Simulation summary

Formula	Case	Method	Remark	Result
S_Al substitution at the Σ3 (111)[1-10] STGB in CsCl-type NiAl	3.52 solute atoms per nm²	PBEsol + Landauer transport	the same calculation in r2SCAN missed its lab check on pure metals' clean boundaries; may not be converged	increase in resistance-area product over the clean boundary 0.438 fΩ m²; AR 1.12 fΩ m²; 1 − T̄ (T̄ = mean electron transmission probability) 54.8 %; Landauer conductance per unit area 0.4904 ×10¹⁵ S/m²
Si at the Σ3 (111) symmetric tilt boundary about [1-10] in bcc Mo	substituting for Mo, 1.45 solute atoms per nm²	r2SCAN + Landauer transport	this method missed its lab check on pure metals' clean boundaries	increase in resistance-area product over the clean boundary 0.111 fΩ m²; AR 0.896 fΩ m²; 1 − T̄ (T̄ = mean electron transmission probability) 52.1 %; Landauer conductance per unit area 0.5810 ×10¹⁵ S/m²
O interstitial solute at the 70° (10 -6 -4 1)/(8 -6 -2 -9) asymmetric GB in hcp-Ru	site ranked 3 of 137 from the most stable by a learned potential, 0.99 solute atoms per nm²	LAK + Landauer transport	the same calculation in r2SCAN missed its lab check on pure metals' clean boundaries	increase in resistance-area product over the clean boundary 0.013 fΩ m²; AR 0.779 fΩ m²; mean electron reflectance with the (10 -6 -4 1) grain as the incident side 52.3 %; mean electron reflectance with the (8 -6 -2 -9) grain as the incident side 58.0 %; Landauer conductance per unit area 0.7084 ×10¹⁵ S/m²
Mo-decorated Σ11 (113)[1-10] STGB of FCC Cu	substituting for Cu, 3.14 solute atoms per nm²	LDA + Landauer transport	the same calculation in r2SCAN missed its lab check on pure metals' clean boundaries; what a magnetic solute adds depends strongly on the functional; the functionals differ on the solute's moment; may not be converged; its magnetic state is unsure	increase in resistance-area product over the clean boundary 0.893 fΩ m²; AR 0.956 fΩ m²; 1 − T̄ (T̄ = mean electron transmission probability) 52.1 %; Landauer conductance per unit area 0.5445 ×10¹⁵ S/m²